formula  system  functional  remark  ¹⁷O quadrupolar coupling constant C_Q [MHz]
amorphous InGaZnO4  O atom (bonded to 1 Ga and 2 Zn at 1.83 to 1.98 Å), defect-free, quenched sample 7  HSE06 on r2SCAN geometries  such values missed their lab check; a learned potential made the glass  2.72